Q: What does r²SCAN+rVV10 give for Ta<sub>Hf</sub> in HfPt<sub>2</sub>Ni (space group P4/mmm, no. 123) (1 in 8)?
A: The substitution energy is 1.99 eV.

Task: estimate the r²SCAN+rVV10 result for BaMg<sub>11</sub>Zn (space group P-1, no. 2).
Answer: density of states within about 0.4 eV of the Fermi level 0.427 states/eV per atom

Q: What does DFT-r2SCAN give for Cu<sub>Cr</sub> in CaCrNiAs<sub>2</sub> (space group I-4m2, no. 119) (1 in 5) (remark: doubtful)?
A: The density of states within about 0.4 eV of the Fermi level is 0.476 states/eV per atom, the spin polarisation near the Fermi level is 33.74 %, the net spin moment of the cell is 6.632 μB and the largest spin moment on one atom is 2.601 μB.

Task: estimate the DFT-r2SCAN result for Sr<sub>2</sub>Cu<sub>3</sub>S<sub>2</sub>O<sub>3</sub> (space group Imm2, no. 44).
Answer: formation energy -1.27 eV per atom

Task: estimate the DFT-r2SCAN result for SnSi<sub>11</sub> (space group Pm, no. 6).
Answer: lattice constant a 6.788 Å, lattice constant b 3.913 Å and lattice constant c 9.583 Å

Task: estimate the SevenNet-l3i5 (machine-learned potential) result for TiV<sub>3</sub>O<sub>6</sub> (space group R3, no. 146).
Answer: shear modulus (Hill average) 35.71 GPa, Young's modulus (Hill average) 99.83 GPa, highest zone-centre vibration of the computed cell 536.2 cm⁻¹, energy of mixing from V2O3 and Ti2O3 in the R-3c structure -43.16 meV/atom, Poisson's ratio (Hill average) 0.398 and longitudinal speed of sound in a polycrystal 6.771 km/s

Q: What does MACE-MPA-0+D3(BJ) (machine-learned potential) give for CdZrF6 (space group Fm-3m)?
A: The volume is 19.6 Å³ per atom.

Q: What does vdW-DF3-opt2 give for a (100) slab of Ca<sub>5</sub>Ag (space group C2/m, no. 12) (12.1 Å film)?
A: The work function is 3.06 eV.